First-principles data

B2CCeRh2 (100) surface in I4/mmm, 3.8 Å film by BEEF-vdW (remark: doubtful: it includes the strain energy of another functional's geometry) → γ_surf 1.9 J m-2
ScAgSn in P63mc, (10-10) surface, 11.8 Å film by r2SCAN → γ_surf 1.4 J m-2
As3Ga6P2Sb (010) surface in Cm, 12.0 Å film by mBEEF (remark: doubtful: it includes the strain energy of another functional's geometry) → γ_surf 0.6 J m-2
Mo2NbW3 (101) surface in P4/mmm, 12.0 Å film by PBEsol → γ_surf 3.7 J m-2
AgMg4Y (001) surface in Pmma, 7.6 Å film by LDA (remark: doubtful: it includes the strain energy of another functional's geometry) → γ_surf 1.2 J m-2
Cu3Ni2Ru2 (11-20) surface in R3m, 3.9 Å film by PET-OMat-S (machine-learned potential) → γ_surf 2.2 J m-2
N2YZr (110) surface in P4/mmm, 7.0 Å film by HSE06 (remark: doubtful: it includes the strain energy of another functional's geometry) → γ_surf 1.2 J m-2
GeMn2 (10-10) surface in P63/mmc, 7.1 Å film by SevenNet-0 (machine-learned potential) → γ_surf 1.5 J m-2
As2Rb3 (110) surface in C2/c, 18.9 Å film by MACE-MPA-0 (machine-learned potential) → γ_surf 0.2 J m-2
AlBiO6Sr2 (100) surface in I4/m, 8.3 Å film by r2SCAN+rVV10 → γ_surf 1.5 J m-2
Rh2Cu5 in C2/c, (110) surface, 8.3 Å film by HSEsol (remark: doubtful: it includes the strain energy of another functional's geometry) → γ_surf 2.0 J m-2
MgHf4In5 in P4/mmm, (101) surface, 6.1 Å film by r2SCAN → γ_surf 1.5 J m-2
Cu2GaY2 (110) surface in Cmmm, 3.9 Å film by optPBE-vdW (remark: doubtful: it includes the strain energy of another functional's geometry) → γ_surf 1.4 J m-2
InSbSe3 (100) surface in Pnma, 10.1 Å film by PBEsol+D3(BJ) (remark: doubtful: it includes the strain energy of another functional's geometry) → γ_surf 0.6 J m-2
Ge2PdY2 (100) surface in P4/mbm, 13.5 Å film by PET-MAD-S 1.6 (machine-learned potential) → γ_surf 1.3 J m-2
AsMgRu (10-10) surface in P-62m, 17.3 Å film by HSE06 (remark: doubtful: it includes the strain energy of another functional's geometry) → γ_surf 1.5 J m-2
CsHSe in P21/m, (010) surface, 11.1 Å film by MACE-MPA-0 (machine-learned potential) → γ_surf 0.2 J m-2
HfZrGe2 in Pmc21, (110) surface, 9.4 Å film by TM (remark: doubtful: it includes the strain energy of another functional's geometry) → γ_surf 2.1 J m-2
Ti8Nb in I4/mmm, (110) surface, 6.1 Å film by vdW-DF3-opt1 (remark: doubtful: it includes the strain energy of another functional's geometry) → γ_surf 1.8 J m-2
MoTa7 (11-20) surface in R-3m, 11.5 Å film by HSE06 (remark: doubtful: it includes the strain energy of another functional's geometry) → γ_surf 2.7 J m-2
FeNi5 in P4/mmm, (110) surface, 10.4 Å film by PBEsol → γ_surf 2.7 J m-2
F6SrVZn (11-20) surface in P312, 8.1 Å film by PET-OMat-S (machine-learned potential) → γ_surf 0.6 J m-2
Ag2HgSe3SiTe (010) surface in Cm, 16.7 Å film by HSE06 → γ_surf 0.2 J m-2
MgLa2Co2 in Immm, (010) surface, 5.7 Å film by MACE-MPA-0 (machine-learned potential) → γ_surf 0.8 J m-2
Fe4Ni5Pd4 (100) surface in I4/m, 14.0 Å film by PBEsol → γ_surf 2.3 J m-2
Bi4SeTe5 in C2/m, (010) surface, 6.5 Å film by SevenNet-0 (machine-learned potential) → γ_surf 0.3 J m-2
BaSe2Zn (101) surface in P42/m, 12.8 Å film by HSE06 → γ_surf 0.3 J m-2
barium molybdate (BaMoO4) in P21/m, (001)-oriented surface, 7.5 Å film by r2SCAN → γ_surf 0.3 J m-2
Au2Cu3InSn6 (10-10) surface in P-3m1, 3.7 Å film by r2SCAN → γ_surf 0.5 J m-2
AgAlHfPd (110) surface in F-43m, 13.6 Å film by PET-OMAD-S (machine-learned potential) → γ_surf 1.4 J m-2
CoGe2Zr3 (100) surface in Pnma, 10.6 Å film by PET-OMat-S (machine-learned potential) → γ_surf 1.5 J m-2
Ca2GaSi (010) surface in Amm2, 8.8 Å film by HSE06 (remark: doubtful: it includes the strain energy of another functional's geometry) → γ_surf 1.0 J m-2